Computed values

crystal; case; method; remark; O K-edge onset energy (σ = 0.25 Mb) [eV]; O K-edge absorption centroid position in the 528–548 eV window [eV]; position of the 1st of 3 absorption peaks at the O K edge [eV]; O K-edge XAS peak position (peak 2 of 3) [eV]; E_peak (O K-edge absorption, peak 3 of 3) [eV]
amorphous InGaZnO4 of low density (5.24 g/cm³); "O atom (neighbours Ga at 1.85 Å (which has 4 O), Zn at 1.94 Å (4 O), In at 2.15 Å (4 O); 2.47 Å from the defect) at an O vacancy (charge +2; the missing O was bonded to 1 In, 1 Ga and 1 Zn; nearest metals In at 2.3 Å, Zn at 2.4 Å, Ga at 2.8 Å, In at 3.1 Å and Ga at 3.4 Å), 1 eV broadening, energy scale calibrated to ZnO's measured peak"; r2SCAN with a full core hole; "such values missed their lab check; a learned potential made the glass"; 531.61; 538.26; 533.2; 537.4; 544.4